DFT results

With SevenNet-0 (machine-learned potential), we obtain for Hf5Co3 intermetallic [P4/mmm, #123] a formation energy of -0.32 eV per atom.
With vdW-DF2, we obtain for Si2STe3 [Cm] a formation energy of -0.14 eV per atom.